Calculated properties

InGeTe3 [R-3, #148] | r²SCAN+rVV10 | m*_DOS (electrons) 0.25 m_0 | conduction band effective density of states Nc at room temperature 3.1e+18 per cm³ | energy separation to the next conduction band 0.38 eV | hole effective mass mp* 0.52 m_0 | mdh* 2.8 m_0 | effective valence band density of states (300 K) 1.2e+20 per cm³